Simulation summary

[MACE-MPA-0+D3(BJ) (machine-learned potential)] Ca2AlGaO5 in P1: formation energy per atom = -2.96 eV/atom
[PET-OMat-S (machine-learned potential)] monoclinic MnAu₆Ag₂ in C2/m: formation energy per atom = -0.09 eV/atom
[rVV10] Ca2HgI4 in R-3m, sheet, 1 layer: formation energy per atom = -1.63 eV/atom
[DFT (r2SCAN)] monoclinic CrGaSe₃ in P2₁/m, nanosheet, layer count 1 (remark: doubtful: it includes the strain energy of another functional's geometry): formation energy per atom = -0.73 eV/atom
[DFT (LDA)] tetragonal W₂IrRh₃Al₂ in I4mm: formation energy per atom = -0.64 eV/atom
[DFT (PBEsol)] monoclinic Sr₂Pb₄Te₃Se₃ in C2/m: formation energy per atom = -0.90 eV/atom
[DFT (r2SCAN)] orthorhombic CuSbSe in Pnma: formation energy per atom = -0.16 eV/atom
[RPA@r2SCAN] tetragonal MgLa₂SiO₆ in I4/m: formation energy per atom = -3.45 eV/atom
[PET-MAD-S 1.6 (machine-learned potential)] tetragonal Sr₈Mg in I4/mmm: formation energy per atom = 0.03 eV/atom
[DFT (LDA)] monoclinic MgCd₂STeSe in C2/c: formation energy per atom = -0.68 eV/atom
[r2SCAN+SOC] tetragonal TaPt₄ in I4/m: formation energy per atom = -0.58 eV/atom
[DFT (PBEsol)] PtCd2Ag2 in Cm: formation energy per atom = -0.14 eV/atom